LAK on r2SCAN geometries predicts that a Ga atom (bonded to 4 O at 1.81 to 1.88 Å) in amorphous gallium-zinc oxide (5:1 Ga:Zn) (defect-free, melt-quenched sample 3) (remark: such values missed their lab check; a learned potential made the glass) has a ⁷¹Ga quadrupole coupling C_Q (eQV_zz/h) of 23.9 MHz.

HSE06 on r2SCAN geometries gives a Ga atom (bonded to 4 O; 2.94 Å from the defect) at interstitial H (charge -1; as a hydroxyl; nearest metals Ga at 2.5 Å, In at 2.5 Å, In at 2.9 Å, In at 2.9 Å and Ga at 2.9 Å) in amorphous indium-gallium oxide (2:1 In:Ga) (remark: such values missed their lab check; a learned potential made the glass; metals trap two of the electrons, and in HSE06 such forms are almost never as stable as charge +1; includes a lasting rearrangement of the glass) a ⁷¹Ga quadrupole coupling C_Q (eQV_zz/h) of -15.3 MHz.

LAK on r2SCAN geometries gives a Ga atom (bonded to 5 O; 3.34 Å from the defect) at interstitial H (charge -1; as H on metal; nearest metals Ga at 1.7 Å, Zn at 1.8 Å, Ga at 2.8 Å, Ga at 3.0 Å and Ga at 3.1 Å) in amorphous oxide with a metal composition of In:Ga:Zn = 1:4:1 (remark: such values missed their lab check; a learned potential made the glass; usually not the lowest form at this charge) a ⁷¹Ga quadrupole coupling C_Q (eQV_zz/h) of -21.7 MHz.

r2SCAN with semicore states gives a Ga atom (bonded to 6 O at 1.93 to 2.17 Å) in amorphous gallium-zinc oxide (2:1 Ga:Zn) (defect-free, melt-quenched sample 6) (remark: such values missed their lab check; a learned potential made the glass) a ⁷¹Ga quadrupole coupling C_Q (eQV_zz/h) of 22.6 MHz.

r2SCAN with semicore states gives a Ga atom (bonded to 5 O at 1.82 to 2.07 Å) in amorphous oxide with a metal composition of In:Ga:Zn = 1:3:6 (defect-free, melt-quenched sample 6) (remark: such values missed their lab check; a learned potential made the glass) a ⁷¹Ga quadrupole coupling C_Q (eQV_zz/h) of -24.4 MHz.

r2SCAN with semicore states predicts that a Ga atom (bonded to 5 O at 1.88 to 1.97 Å) in amorphous indium-gallium oxide (1:5 In:Ga) (defect-free, melt-quenched sample 7) (remark: such values missed their lab check; a learned potential made the glass) has a ⁷¹Ga quadrupole coupling C_Q (eQV_zz/h) of 21.5 MHz.

LAK on r2SCAN geometries predicts that a Ga atom (bonded to 4 O; 3.86 Å from the defect) at an O vacancy holding one H (charge +1; as H on metal; the missing O was bonded to 3 In; nearest metals In at 2.1 Å, In at 2.2 Å, In at 2.9 Å, In at 3.7 Å and In at 3.7 Å) in amorphous In-Ga-Zn oxide (In:Ga:Zn = 4:1:1) (remark: such values missed their lab check; a learned potential made the glass) has a ⁷¹Ga quadrupole coupling C_Q (eQV_zz/h) of 21.9 MHz.

LAK on r2SCAN geometries predicts that a Ga atom (bonded to 4 O at 1.81 to 1.88 Å) (the lower in coupling of 2 such) in amorphous Ga-Zn oxide (Ga:Zn = 1:2) (defect-free, quenched sample 3) (remark: such values missed their lab check; a learned potential made the glass) has a ⁷¹Ga quadrupole coupling C_Q (eQV_zz/h) of -11.4 MHz.

DFT-r2SCAN predicts that a Ga atom (bonded to 6 O; to 5 O without the defect; 2.84 Å from the defect) at interstitial H (charge -1; as a hydroxyl; nearest metals In at 2.5 Å, In at 2.7 Å, In at 2.8 Å, Ga at 2.8 Å and Ga at 2.9 Å) in amorphous In-Ga-Zn oxide (In:Ga:Zn = 10:1:1) (remark: such values missed their lab check; a learned potential made the glass; it may ionize in a larger cell; metals trap two of the electrons, and in HSE06 such forms are almost never as stable as charge +1) has a ⁷¹Ga quadrupole coupling C_Q (eQV_zz/h) of 19.1 MHz and a quadrupolar asymmetry parameter ηQ of 0.54.

DFT-r2SCAN gives a Ga atom (bonded to 5 O; 3.68 Å from the defect) at an O vacancy (charge +2; the missing O was bonded to 3 Ga; nearest metals Ga at 2.4 Å, Ga at 2.5 Å, Ga at 2.7 Å, Ga at 3.1 Å and Ga at 3.7 Å) in amorphous Ga2O3 (remark: such values missed their lab check; a learned potential made the glass; includes a lasting rearrangement of the glass) a ⁷¹Ga quadrupole coupling C_Q (eQV_zz/h) of 7.4 MHz and a quadrupolar asymmetry parameter ηQ of 0.80.

r2SCAN with semicore states gives a Ga atom (bonded to 4 O at 1.84 to 1.89 Å) in amorphous In-Ga oxide (In:Ga = 1:1) (defect-free, quenched sample 5) (remark: such values missed their lab check; a learned potential made the glass) a ⁷¹Ga quadrupole coupling C_Q (eQV_zz/h) of 9.9 MHz.

LAK on r2SCAN geometries predicts that a Ga atom (bonded to 4 O at 1.81 to 1.96 Å) in amorphous phase of InGaZnO4 (3 K/ps quench) (defect-free, melt-quenched sample 6) (remark: such values missed their lab check; a learned potential made the glass) has a ⁷¹Ga quadrupole coupling C_Q (eQV_zz/h) of -26.0 MHz.

HSE06 on r2SCAN geometries gives a Ga atom (bonded to 4 O; 3.75 Å from the defect) at interstitial H (charge -1; as H on metal; nearest metals In at 1.7 Å, In at 3.0 Å, Ga at 3.1 Å, Ga at 3.3 Å and Ga at 3.6 Å) in amorphous oxide with a metal composition of In:Ga:Zn = 2:3:1 (remark: such values missed their lab check; a learned potential made the glass; usually not the lowest form at this charge) a ⁷¹Ga quadrupole coupling C_Q (eQV_zz/h) of 22.7 MHz.

DFT-r2SCAN predicts that a Ga atom (bonded to 4 O; to 5 O without the defect; 2.52 Å from the defect) at interstitial H (charge -1; as a hydroxyl; nearest metals Ga at 2.5 Å, Ga at 2.5 Å, Ga at 2.5 Å, Ga at 2.6 Å and In at 2.8 Å) in amorphous indium-gallium oxide (1:2 In:Ga) (remark: such values missed their lab check; a learned potential made the glass; metals trap two of the electrons, and in HSE06 such forms are almost never as stable as charge +1; includes a lasting rearrangement of the glass) has a ⁷¹Ga quadrupole coupling C_Q (eQV_zz/h) of -14.8 MHz and a quadrupolar asymmetry parameter ηQ of 0.40.